Computed values

HSE06+D3(BJ) run on an O vacancy near the interface of amorphous HfO2 on monolayer MoS2, 6.1 Å into the amorphous HfO2 from interface 1, at a site bonded to 3 Hf (remark: one site in one model; shallow levels aren't counted; includes a wider rearrangement of the stack; a lower structure may be missing) finished: stable charge across the gap of monolayer MoS2 = 2 e